First-principles data

Within r2SCAN meta-GGA, an O atom (of a hydroxyl; neighbours Zn at 2.02 Å (which has 4 O), Zn at 2.16 Å (5 O), In at 2.31 Å (3 O); H at 0.966 Å; 0.97 Å from the defect) at interstitial H (charge -1; as a hydroxyl; nearest metals Zn at 2.6 Å, Zn at 2.6 Å, In at 2.7 Å, Ga at 2.8 Å and Ga at 3.1 Å) in low-density amorphous InGaZnO4 (4.75 g/cm³) (remark: not checked against measurements; a learned potential made the glass; metals trap two of the electrons, and in HSE06 such forms are almost never as stable as charge +1; without the cell's charged background, about 0.2 eV higher per unit of positive charge; with the core hole its sign may differ) is found to have a ΔE_B(O 1s, initial state) with respect to the pristine-film O average of 0.61 eV and an O 1s binding energy shift in the initial-state approximation, relative to the same atom without the defect of 0.62 eV.
Interstitial Ni in 4H-SiC (P63mc) (4H polytype, charge +2, spin 1, about C3v symmetry, nucleus: Si with 4 C at 1.85 to 1.94 Å and 1 Ni at 2.56 Å, 2.56 Å from the atom with the most spin, mean of 3 alike) was studied in DD-PBE0 on HSE06 geometries, where its spin-up minus spin-down electron count in the atom's Voronoi cell equals 0.004 electrons.